Simulation summary

Task: estimate the HSE06 with spin–orbit coupling result for electrons in CuPt-ordered In2AsP (space group R3m).
Answer: Seebeck coefficient at 300 K (doping 1e+18 per cm³) -144 μV/K and Seebeck coefficient at 300 K (doping 1e+19 per cm³) -44 μV/K

Task: estimate the r2SCAN result for hexagonal As1 Nd1 Pd1 (space group P6<sub>3</sub>/mmc, #194).
Answer: highest phonon energy 30 meV

Q: What does r2SCAN+rVV10 and r2SCAN give for monoclinic B1 F5 In2 (space group Cm, #8) (remark: signs depend on the cell's orientation)?
A: The piezoelectric stress coefficient (e31) is -0.31 C/m², the piezoelectric stress coefficient (e32) is -0.03 C/m², the piezoelectric stress coefficient (e33) is -0.21 C/m² and the piezoelectric stress coefficient (e35) is 0.01 C/m².

Task: estimate the HSE06 with spin–orbit coupling result for negative charge carriers (e⁻) in monoclinic Br7 S1 Ta3 (space group Cm, #8).
Answer: Seebeck coefficient at 900 K (doping 1e+18 per cm³) -753 μV/K, Seebeck coefficient at 900 K (doping 1e+19 per cm³) -560 μV/K, Seebeck coefficient at 900 K (doping 1e+20 per cm³) -361 μV/K and Seebeck coefficient at 900 K (doping 1e+21 per cm³) -157 μV/K

Q: What does HSE06 with spin–orbit coupling give for holes in BaH2 (space group P63/mmc)?
A: The Seebeck coefficient at 300 K (doping 1e+18 per cm³) is 439 μV/K, the Seebeck coefficient at 300 K (doping 1e+19 per cm³) is 244 μV/K, the Seebeck coefficient at 300 K (doping 1e+20 per cm³) is 80 μV/K and the Seebeck coefficient at 300 K (doping 1e+21 per cm³) is 23 μV/K.

Q: What does r2SCAN give for CaGa2As2 (space group R-3m) (at 300 K)?
A: The frequency below which heat is carried (50%) is 66 cm-1 and the frequency below which heat is carried (90%) is 142 cm-1.

Task: estimate the r2SCAN result for orthorhombic Cu1 In1 O5 P1 (space group Pnma, #62).
Answer: mean on site force constant (Cu) 208 N/m, mean on site force constant (In) 267 N/m, mean on site force constant (P) 990 N/m and mean on site force constant (O) 318 N/m

Task: estimate the r2SCAN result for rhombohedral Al1 Au1 S2 (space group R-3m, #166) (evaluated at temperature T = 600 K).
Answer: lattice thermal conductivity (a) 6.3 W/(m K), lattice thermal conductivity (b) 6.3 W/(m K) and lattice thermal conductivity (c) 8.3 W/(m K)

Task: estimate the r2SCAN+rVV10 result for rhombohedral Ba3 Gd1 In1 S6 (space group R-3c, #167).
Answer: rms displacement along one axis at 0 K (Ba) 0.039 Å, rms displacement along one axis at 0 K (Gd) 0.035 Å, rms displacement along one axis at 0 K (In) 0.038 Å and rms displacement along one axis at 0 K (S) 0.054 Å

Q: What does r2SCAN give for triclinic B3 Ba2 O9 Sc1 Zn1 (space group P-1, #2) (remark: without LO-TO splitting)?
A: The highest zone-center phonon is 1343 cm-1.

Q: What does r2SCAN give for tetragonal Ge2 O7 Sr3 (space group I4/mmm, #139) (evaluated at temperature T = 300 K)?
A: The cubic forces at classical thermal displacements percent of harmonic is 14, the four phonon percent of heat carrying phonons scattering is 6 and the tunnelling percent of conductivity is 7.

Q: What does r2SCAN give for BaNd2In2O7 (space group P42/mnm) (at 300 K)?
A: The frequency below which heat is carried in 100 nm grains (50%) is 57 cm-1 and the frequency below which heat is carried in 100 nm grains (90%) is 228 cm-1.